First-principles data

| Compound | Case | Theory | Remark | Equilibrium coverage (200 °C, under 10 Pa of F2) [per nm²] | Equilibrium coverage (300 °C, under 10 Pa of F2) [per nm²] | Equilibrium coverage (400 °C, under 10 Pa of F2) [per nm²] |
|---|---|---|---|---|---|---|
| atomic F adlayer on Cu(111) | lateral cell area: 0.9 nm² | harmonic free energies on rev-vdW-DF2 | rough, and ignores reactions | 15.5 | 15.5 | 15.5 |